| Crystal | Space group | Case | Functional | Remark | Result | experiment |
|---|---|---|---|---|---|---|
| Zr3S2Se4 | C2/m | sheet, 3 layers | HSE06+D3(BJ) | - | electron affinity χ 5.10 eV | - |
| D019 WIr3 | - | substitutional Al on the W site (AlW), 1 in 6 | r2SCAN | - | electronic DOS in a window of about ±0.4 eV centered on the Fermi energy 0.429 states/eV per atom | - |
| Ru8Si | C2/m | - | r2SCAN | - | electronic DOS in a window of about ±0.4 eV centered on the Fermi energy 0.916 states/eV per atom | - |
| CrSbSe | P213 | neutral Se-on-Cr antisite, 24-atom cell | r2SCAN | - | theoretical largest energy gap near the Fermi level 0.616 eV; theoretical HOMO-LUMO gap 0.000 eV | - |
| monoclinic ZrSnS4 | P21/m, #11 | 2D slab, 2 layers | rVV10 | - | theoretical Eg^dir 1.460 eV | - |
| (010)-oriented monoclinic Ca2Zn3In surface | Cm, #8 | 4.5 Å film | MACE-MPA-0 (machine-learned potential) | - | surface formation energy 0.75 J/m² | - |
| Ba6Se3S2 | C2 | - | PET-OMAD-S (machine-learned potential) | - | GH 20.65 GPa; VRH Young's modulus 52.21 GPa; Γ-point frequency of the computational cell's topmost phonon branch 187.1 cm⁻¹; energy of mixing ΔE_mix (reference states: Ba6S5 and Ba6Se5, both in space group C2/m) 3.913 meV atom⁻¹; ν_VRH 0.264; longitudinal wave speed cL in a polycrystal 3.723 km/s | - |
| fluorite calcium fluoride | - | substitutional O on the F site (OF), 3.12% O | PBEsol | - | total spin magnetic moment of the cell 1 μB; largest on-site spin moment 0.821 μB | - |
| Cr3Si-type trimolybdenum silicide | - | - | vdW-DF-cx | - | electronic DOS in a window of about ±0.4 eV centered on the Fermi energy 0.488 states/eV per atom | - |
| tetragonal Hf3MnIr2 | P4/mmm, #123 | neutral vacant Mn site (VMn), 24-atom cell, from the pure elements | TM | doubtful: it includes the strain energy of another functional's geometry | formation energy E_f 1.79 eV | - |
| Mg3RuZn8 | P3m1 | Sn substituting for Mg (next to 1 Mg, 3 Ru and 12 Zn), 1 in 9 | PBEsol | - | electronic DOS in a window of about ±0.4 eV centered on the Fermi energy 0.260 states/eV per atom | - |
| scheelite lanthanum niobate | - | substitutional Hf on the Nb site (HfNb), 12.5% Hf | PBEsol | - | total spin magnetic moment of the cell 0.990 μB; largest on-site spin moment 0.096 μB | - |
| orthorhombic Ta5B2P | Fmmm, #69 | neutral vacant Ta site (VTa) (9-fold site), 32-atom cell, from the pure elements | r2SCAN+SOC | doubtful: it includes the strain energy of another functional's geometry | formation energy E_f 4.40 eV | - |
| trigonal In3AlN3P | P3m1, #156 | - | r2SCAN | - | lattice parameter along the a axis 3.560 angstrom; lattice constant c 11.94 angstrom | - |
| orthorhombic CsClF2 | Pnnm, #58 | neutral vacant F site (VF), 32-atom cell | PBEsol+D3(BJ) | - | total spin magnetic moment of the cell 1 μB; largest on-site spin moment 0.556 μB | - |
| Ta2Nb4As3P3 | Cm | neutral Nb vacancy (site 4 of 4), 36-atom cell | r2SCAN+SOC | - | electronic DOS in a window of about ±0.4 eV centered on the Fermi energy 0.365 states/eV per atom | - |
| (010)-oriented brookite titanium dioxide surface | - | 9.2 Å film | BLYP | doubtful: it includes the strain energy of another functional's geometry | surface formation energy 0.84 J/m² | TiO2 (brookite, Pbca): mean surface energy = 1 J/m² (calorimetry) |
| orthorhombic Cs2Cu2SSe | Amm2, #38 | neutral antisite Cu on the S sublattice (CuS), 36-atom cell | LDA | - | total spin magnetic moment of the cell 1 μB; largest on-site spin moment 0.396 μB | - |
| CdIn2O4 | I41/amd | Tl substituting for Cd, 1 in 4 | r2SCAN | - | lattice parameter along the a axis 6.540 angstrom; lattice constant c 9.243 angstrom; average of the 4 shortest interatomic distances from the doping site 2.260 angstrom; lattice volume change on a per-atom basis 1.527 % | - |
| rhombohedral In4Ga3As4Sb3 | R3m, #160 | - | PET-OMat-S+D3(BJ) (machine-learned potential) | - | E_form -0.10 eV/atom | - |
| orthorhombic Pd5In2Ge | Pbam, #55 | substitutional Si on the In site (SiIn), 1 in 8 | r2SCAN | - | energy of substitution 0.13 eV | - |
| (100)-oriented tetragonal SrScIn surface | P4/nmm, #129 | 4.9 Å film | r2SCAN | - | surface formation energy 0.84 J/m² | - |
| trigonal Pt3TeS3Se2 | P3m1, #156 | substitutional O on the S site (OS) (site 1 of 3), 1 in 12 | r2SCAN+D3(BJ) | - | electronic DOS in a window of about ±0.4 eV centered on the Fermi energy 0.164 states/eV per atom | - |
| trigonal RbLiHgF6 | P312, #149 | - | PET-MAD-S 1.6 (machine-learned potential) | - | single-crystal elastic constant C44 11.91 GPa; ν_VRH 0.341; longitudinal wave speed cL in a polycrystal 3.036 km/s; aggregate shear-wave velocity VS 1.493 km/s; θD from the mean sound velocity 192.7 K | - |